a-GaF3, reaction Ga(hfac)3* → Ga vacancy + Ga(hfac)3(g) at a top Ga atom (originally bonded to 5 F), surface unit cell of 1.39 nm² / rev-vdW-DF2//r²SCAN+rVV10 (remark: not checked against measurements; a state may be metastable; crowded by its periodic images; one site of one small amorphous model) / E_des(etch product) 0.76 eV